Calculated properties

At the DFT (r2SCAN) level, interstitial C at the Σ5 (210)[001] symmetric tilt grain boundary in CsCl-type RuAl (one solute atom per 1.19 nm²) (remark: not checked against measurements) shows a segregation energy from an interstitial site in bulk RuAl (negative if bound) (most stable site) of -0.61 eV.
At the DFT (r2SCAN) level, Co at the (10-12)[1-210] symmetric tilt grain boundary in hcp Ru (substituting for Ru 2.9 Å from the boundary plane, one solute atom per 0.69 nm²) (remark: this method missed its lab check) shows a segregation energy from a substitutional site in bulk Ru (negative if bound) of -0.11 eV.